Computed values

r²SCAN gives hexagonal Zr10Ga3Sb3 (P-62m) a mean Bader basin volume (Zr) of 18.0 Å³, a mean Bader basin volume (Ga) of 24.6 Å³ and a mean Bader basin volume (Sb) of 29.5 Å³.